Computed values

Calculations on Sb in Im-3m with r2SCAN (remark: doubtful) yield a mean Fermi velocity of 14.79 10⁵ m/s and an energy relative to the Pm-3m structure of 271.3 meV/atom.
Calculations on B2 AlIr in Pm-3m with PBEsol yield a mean Fermi velocity of 4.586 10⁵ m/s, a shear modulus (Hill average) of 98.75 GPa, a Young's modulus (Hill average) of 261.5 GPa, an elastic constant C11 of 327.3 GPa, an elastic constant C12 of 208.1 GPa and an elastic constant C44 of 138.5 GPa.
Calculations on L12 Cu3Au in Pm-3m with PBEsol (remark: doubtful) yield a mean Fermi velocity of 8.622 10⁵ m/s.
Calculations on Pd2ScHg in Fm-3m, No. 225 with r2SCAN (remark: doubtful) yield a mean Fermi velocity of 6.418 10⁵ m/s.
Calculations on triniobium tin in Pm-3m, No. 221 (-1.5% biaxial strain in (111), no Poisson relaxation) with PW91 (remark: doubtful) yield a mean Fermi velocity of 3.041 10⁵ m/s.
Calculations on hcp Ir in P63/mmc (-1.5% biaxial strain in the (11-20) plane) with PBEsol (remark: doubtful) yield a mean Fermi velocity of 5.148 10⁵ m/s.
Calculations on GaAlNSb in R3m, No. 160 with PBE (remark: doubtful) yield a mean Fermi velocity of 8.907 10⁵ m/s.
With WC, we obtain for beta1-trinickel silicide a mean Fermi velocity of 1.670 10⁵ m/s.
With revPBE, we obtain for CdAgCu2 in P4/mmm, No. 123 (remark: doubtful) a mean Fermi velocity of 11.30 10⁵ m/s.
Calculations on PbSnBi2 in P3m1, No. 156 with LDA (remark: doubtful) yield a mean Fermi velocity of 5.676 10⁵ m/s.
With PBEsol, we obtain for AlRhCo2 in P2/m, No. 10 (in the unit cell of IrRhCo2) (remark: doubtful) a mean Fermi velocity of 2.013 10⁵ m/s.
With LDA, we obtain for RhAl in P63/mmc (remark: doubtful) a mean Fermi velocity of 4.830 10⁵ m/s.